First-principles data

Crystal, Space group, Case, lab value, Functional, Remark, Result
tetragonal V2Ti2GeSi, "P4mm, #99", "niobium incorporated on the vanadium sublattice, substituted fraction x = 1/8", -, SG4, -, D(E) averaged from about 0.4 eV below to about 0.4 eV above EF 0.600 states/eV per atom
rhombohedral Fe-Pt compound Fe3Pt, "R-3m, #166", -, "Fe3Pt (ordered fcc, Pm-3m): ordered moment 2.7 μB (for Fe)", r²SCAN+rVV10, -, D(E) averaged from about 0.4 eV below to about 0.4 eV above EF 0.571 states/eV per atom; spin polarization near EF -50.33 %; largest local spin magnetic moment μ_spin 3.016 Bohr magnetons
Cu2SnTe3, Cm, "As substituting for Sn, 1 in 5", -, HSE06, -, D(E) averaged from about 0.4 eV below to about 0.4 eV above EF 0.170 states/eV per atom
Ti4Mo4C3N5, P3m1, "B substituting for N (site 3 of 5), 6.67% B", -, GGA-PBEsol, -, D(E) averaged from about 0.4 eV below to about 0.4 eV above EF 0.520 states/eV per atom
Ti2RhCuAl8, P4/mmm, -, -, BLYP, -, D(E) averaged from about 0.4 eV below to about 0.4 eV above EF 0.529 states/eV per atom
hexagonal W-Pt compound WPt2, "P6/mmm, #191", -, -, r²SCAN, -, D(E) averaged from about 0.4 eV below to about 0.4 eV above EF 0.673 states/eV per atom
Ti2PBi, P63/mmc, -, -, HSE06, -, D(E) averaged from about 0.4 eV below to about 0.4 eV above EF 0.351 states/eV per atom
hexagonal Y-Cu-Ga compound YCu3Ga2, "P63/mmc, #194", "silicon incorporated on the gallium sublattice, substituted fraction x = 1/12", -, HSE06, -, D(E) averaged from about 0.4 eV below to about 0.4 eV above EF 0.352 states/eV per atom
zinc-blende manganese mononitride, -, "cobalt incorporated on the manganese sublattice, substituted fraction x = 1/16", -, AM05, "doubtful: the average over energy may be far from the value at the Fermi level itself, and can even change the other way", D(E) averaged from about 0.4 eV below to about 0.4 eV above EF 0.902 states/eV per atom
orthorhombic La-Rh-Ag-Ga compound LaRhAgGa2, "Cmme, #67", "gold incorporated on the silver sublattice, substituted fraction x = 1/6", -, OFR2, -, D(E) averaged from about 0.4 eV below to about 0.4 eV above EF 0.532 states/eV per atom
rhombohedral La8Ge3AsTe4, "R-3m, #166", "neutral germanium vacancy, periodic cell with 32 atoms", -, GGA-PBEsol, -, D(E) averaged from about 0.4 eV below to about 0.4 eV above EF 0.437 states/eV per atom
Y3MnAl3Si2, P-62m, -, -, HISS, not the ground state, D(E) averaged from about 0.4 eV below to about 0.4 eV above EF 0.309 states/eV per atom; spin polarization near EF 5.58 %; largest local spin magnetic moment μ_spin 4.175 Bohr magnetons
cubic CuRa2PoO6, "Fm-3m, #225", "neutral antisite polonium on the copper sublattice, periodic cell with 40 atoms", -, r²SCAN, -, D(E) averaged from about 0.4 eV below to about 0.4 eV above EF 0.157 states/eV per atom
Ni2Au2In, C2/c, "Hg substituting for Au (next to 2 Au, 2 In and 6 Ni), 1 in 12", -, AM05, -, D(E) averaged from about 0.4 eV below to about 0.4 eV above EF 0.657 states/eV per atom
trigonal Sr-Au-Al compound Sr2Au3Al6, "P31m, #157", "lanthanum incorporated on the strontium sublattice, substituted fraction x = 1/6", -, r²SCAN-L, -, D(E) averaged from about 0.4 eV below to about 0.4 eV above EF 0.420 states/eV per atom
tetragonal magnesium silver bismuth selenide MgAg5Bi2Se8, "P-42m, #111", pair arrangement: intermediate, -, LDA, -, D(E) averaged from about 0.4 eV below to about 0.4 eV above EF 0.544 states/eV per atom
rhombohedral platinum cobalt oxide PtCoO2, "R-3m, #166", -, -, mBEEF, -, D(E) averaged from about 0.4 eV below to about 0.4 eV above EF 0.187 states/eV per atom
hexagonal Hf3B2Bi, "P63/mmc, #194", -, -, r²SCAN+SOC, doubtful, D(E) averaged from about 0.4 eV below to about 0.4 eV above EF 0.365 states/eV per atom
cubic Ca-Y-Ag-Cu compound CaYAgCu, "F-43m, #216", "neutral antisite calcium on the yttrium sublattice, periodic cell with 32 atoms", -, optB86b-vdW, -, D(E) averaged from about 0.4 eV below to about 0.4 eV above EF 0.711 states/eV per atom
tetragonal barium gallium silicide BaGa3Si, "I4mm, #107", "neutral gallium vacancy (5-fold site), periodic cell with 45 atoms", -, r²SCAN, -, D(E) averaged from about 0.4 eV below to about 0.4 eV above EF 0.259 states/eV per atom
orthorhombic calcium titanium oxide CaTi2O4, "Cmcm, #63", "cadmium incorporated on the titanium sublattice, substituted fraction x = 1/12", -, LDA, -, D(E) averaged from about 0.4 eV below to about 0.4 eV above EF 0.416 states/eV per atom
NiNbO4, C2/m, -, -, r²SCAN, -, D(E) averaged from about 0.4 eV below to about 0.4 eV above EF 0.369 states/eV per atom
cubic Mg-Hf-Ni compound MgHfNi4, "F-43m, #216", "neutral antisite nickel on the magnesium sublattice, periodic cell with 24 atoms", -, HSE06, -, D(E) averaged from about 0.4 eV below to about 0.4 eV above EF 0.455 states/eV per atom
tetragonal W-Rh-Pt-Ni compound WRhPtNi, "I-4m2, #119", "zinc incorporated on the platinum sublattice, substituted fraction x = 1/8", -, AM05, -, D(E) averaged from about 0.4 eV below to about 0.4 eV above EF 0.711 states/eV per atom